{"compound": "beta-Si₃N₄", "system": "O_N-P_Si, charge 0, Cs symmetry", "method": "HSE06 at r²SCAN's lattice", "average distance between the defect O atom and 2 neighboring Si atoms [Å]": 1.637}
{"compound": "fluorinated monoclinic HfO2(-111), with 18.3 F per nm²", "system": "O atom (bonded to C; one of 5 alike) of intact adsorbed Mo(CO)6, coverage 0.76 per nm²", "method": "PBEsol ΔSCF on r²SCAN+rVV10 geometries", "remark": "not checked against measurements; the surface is metastable, as it has a lower form; a bond of the surface opens", "core-level O 1s binding-energy shift (relative to O bonded to C in gaseous hexacarbonylmolybdenum) [eV]": -0.16}
{"compound": "As-doped 2H-MoS₂ (P63/mmc) with 2.08% of S sites substituted (7.7×10²⁰ cm⁻³)", "system": "bulk layered crystal, periodic array of neutral dopants, at the undoped r2SCAN+rVV10 lattice, no spin-orbit coupling", "method": "HSE06 on r²SCAN+rVV10 geometries", "remark": "not checked against measurements", "E_V(doped) − E_V(undoped) with the host cores aligned [eV]": 0.144, "retained spectral weight at the valence band maximum (VBM) [%]": 96, "arsenic character of the valence band edge [%]": 2.4, "CBM shift upon doping, with host-core alignment [eV]": 0.019, "conduction-band-edge spectral weight after doping [%]": 98, "As share of the CB edge [%]": 0.2}
{"compound": "amorphous ternary oxide containing indium and gallium in a mole ratio of 1 to 1", "system": "O atom (bonded to 2 In and 1 Ga; to 3 In and 1 Ga without the defect; 3.80 Å from the defect) at interstitial H (charge -1; as a hydroxyl; nearest metals Ga at 2.5 Å, Ga at 2.5 Å, Ga at 2.5 Å, In at 2.5 Å and Ga at 3.1 Å)", "method": "HSE06 on r²SCAN geometries", "remark": "such values missed their lab check; a learned potential made the glass; metals trap two of the electrons, and in HSE06 such forms are almost never as stable as charge +1; includes a lasting rearrangement of the glass", "C_Q (e²qQ/h) of ¹⁷O [MHz]": 3.81}